| Formula | Symmetry | Theory | Remark | Result |
|---|---|---|---|---|
| rhombohedral Sr6ScCr(BO3)6 | R-3 | HSE06 (on a learned potential's structures, which DFT didn't relax again where its forces were small, with any size correction from that potential's own relaxations, and in HSE06's lattice) | - | HSE06 migration barrier of interstitial Cu along the lowest-energy path 0.581 eV |
| orthorhombic ErMn2O5 | Pbam | HSE06 hybrid DFT | 4f levels left out | calculated lowest direct bandgap 3.06 eV |